Calculated properties

PdSb2 on 3C-SiC(110)
functional: r²SCAN with HSE06 band edges
remark: this method failed its lab check
n-type Schottky barrier: 0.58 eV
p-type Schottky barrier: 1.64 eV